Computed values

rev-vdW-DF2 run on Ti(CH3)Cl3* dissociation to Ti(CH3)Cl2* + Cl* on the TiN(100) surface exposing both N and Ti finished: Ti-Cl distance in the transition state (breaking bond) = 3.79 Å, magnitude of the transition state's imaginary frequency (rigid slab) = 58 cm-1, net Bader charge on the adsorbate in the transition state = -0.87 e, zero-point correction to the forward barrier = -0.02 eV
rev-vdW-DF2 run on reaction TiCpCl3* → TiCpCl2* + Cl* on Al-terminated γ-TiAl(110) precovered with 17.5 Al per nm², slab cell with a surface area of 1.37 nm² finished: Ti-Cl distance in the transition state (breaking bond) = 2.77 Å, magnitude of the transition state's imaginary frequency (rigid slab) = 52 cm-1, net Bader charge on the adsorbate in the transition state = -1.44 e, zero-point correction to the forward barrier = -0.01 eV
rev-vdW-DF2 run on reaction Ti(N(CH3)2)2Cl2* → Ti(N(CH3)2)2Cl* + Cl* on Si/Ti-terminated C54-TiSi2(131) (axes a < b < c) (remark: the saddle has no imaginary mode on a rigid slab; it probably has a faster way to split) finished: Ti-Cl distance in the transition state (breaking bond) = 2.82 Å, net Bader charge on the adsorbate in the transition state = -0.64 e, zero-point correction to the forward barrier = -0.02 eV